Calculated properties

With vdW-DF3-opt2, we obtain for BaPbIn4O8 in No. 6 (remark: doubtful) a hole conductivity effective mass (directional harmonic mean) of 2.930 m_0.
Calculations on LaNiGa5 in P4/mmm with DFT-PBEsol yield a mass density of 7.105 g cm⁻³, a mean NN distance of 2.652 angstrom, a lattice parameter a of 4.289 angstrom, a cell length c of 6.939 angstrom and a mean bond length between the La site and its 14 nearest neighbours of 3.112 angstrom.